Computed values

compound, space group, case, functional, remark, net spin moment [μB/atom]
NbVSe4, "Pm, no. 6", -, vdW-DF, -, 0.33
Mg5FeNi2O8, P4/mmm, -, r2SCAN+rVV10, not the ground state, 0.50
MnZnGa4O8, "F-43m, no. 216", "+2% (111) biaxial strain, out-of-plane dimension fixed", hybrid DFT (HSE06), -, 0.36
MnCo2Ga3, "P4/mmm, no. 123", at 12 gigapascals, WC, -, 0.36
BaSrFe2O6, "P4/mmm, no. 123", shear strain of +2.25% between the [001] and [100] directions, vdW-DF, -, 0.72
gamma-Ni2SiO4, -, "-1.5% [111] uniaxial strain, lateral dimensions fixed", MVS, -, 0.57
Mn3NP, "Cmcm, no. 63", ferromagnetic configuration, HSE12, -, 2.60
RbErS2, "R-3m, no. 166", -1% axial strain in the [1-100] direction, DFT-PBEsol, -, 0.75
RuPt2AgCu4, R-3m, +1.5% biaxial strain in the (11-20) plane, DFT-PBEsol, -, 0.25
CaReF6, R-3, -, PBEsol+SOC, -, 0.36
CrFePt6, "P4/mmm, no. 123", "(110) biaxial strain, ε = +0.8%", v2-sregTM, -, 0.94
V4FeTe4, "I4/m, no. 87", -, mBEEF, -, 0.22
MnFe3S4, "P-42m, no. 111", at the lattice parameters of MnFe3Se4, DFT-PBEsol, -, 0.15
Cr2ZrTiN4, "C2/m, no. 12", up-up-down magnetic order, DFT (r2SCAN), -, 0.03
VSn2PtSe8, P3m1, -, HSEsol, -, 0.09
KMoOsO6, "P312, no. 149", at the lattice parameters of KCrOsO6, DFT-PBEsol, doubtful: two programs disagree under PBEsol, 0.30
V2OF5, "C2, no. 5", "(001) biaxial strain, ε = -3.6%", BEEF-vdW, -, 0.38
VFe2C, "Pna2_1, no. 33", -2.25% axial strain in the [100] direction, DFT (r2SCAN), doubtful, 0.83
NpCuTe2, "P2_1/c, no. 14", -, LDA+SOC, -, 0.90
FeCu3, "I4/mmm, no. 139", at the lattice parameters of FeIr3, hybrid DFT (HSE06), -, 0.86
thortveitite-type Cu2As2O7, -, +1.6% axial strain in the [001] direction, DFT-PBEsol, -, 0.16
TlMnF3, "Pm-3m, no. 221", -2% axial strain in the [001] direction, hybrid DFT (HSE06), -, 0.00
PuBr3, "P6_3/m, no. 176", -, hybrid DFT (HSE06), -, 1.25
Na2ScTiO4, "P2/m, no. 10", "(001) biaxial strain, ε = +1.6%", hybrid DFT (HSE06), -, 0.12